crystal; space group; system; method; remark; result; measured
niobium telluride NbTe2; R3m; -; r²SCAN+D4; -; calculated band gap 0.0 eV; NbTe2 (phase not stated): band gap 0 eV (metallic, no gap)
In6Cs2Ge3Te14; P-3m1; -; the study of doping limits (r²SCAN+rVV10, against HSE06's band edges); -; p-type doping limit above the valence-band top 0.39 eV; -
tetragonal Nb5Ge3; -; -; r²SCAN; -; mean energy of a set of vacancies 1.55 eV; -
Ga2Si2O7; Fdd2; -; r²SCAN; -; energy of formation -2.5 eV/atom; -
barium manganese antimonide BaMn2Sb2; I4/mmm; (103) surface plane; r²SCAN+rVV10; -; ionization energy 4.0 eV; -
gallium titanium fluoride GaTiF7; Imma; -; r²SCAN; -; energy of formation -3.3 eV/atom; -
titanium germanide Ti5Ge4; P4_12_12; -; r²SCAN; -; energy of formation -0.7 eV/atom; -
Zn4Co4La7LiNaB4; I4mm; -; r²SCAN+rVV10; -; bulk modulus 45 GPa; -
GeTa4O12; I-4; -; r²SCAN; -; net moment 0.0 μB/atom; -
TaB; Cmcm; -; PBEsol; -; net moment 0.0 μB/atom; -
strontium lanthanum chromium oxide SrLaCrO4; I4mm; -; r²SCAN+U; -; calculated band gap 2.5 eV; -
WTaHf3Si3N; P6_322; (0001) surface plane; r²SCAN; -; surface energy 2.5 J/m2; -
RuPtBi12Y2O24; P1; -; r²SCAN; -; energy of formation -1.5 eV/atom; -
CaY2Al6 intermetallic; I4_1/amd; compare: mixture; RPBE against the same mixture relaxed again; -; energy in RPBE above the mixture of its competing phases 11 meV per atom; -
Ba6Ca6MgC13O39; R3; (12-32) surface plane; r²SCAN; perhaps lowered by a distortion; surface energy 0.7 J/m2; -
RbGdHfO4; P-421m; -; r²SCAN; -; "mean surface energy of the equilibrium shape 0.46 J/m²; share of the equilibrium shape on its main form of face 72 %; flatness of the equilibrium shape 4.78; elongation of the equilibrium shape 1; sphericity of the equilibrium shape 0.63; formation energy of a 5 nm particle -3.237 eV per atom"; -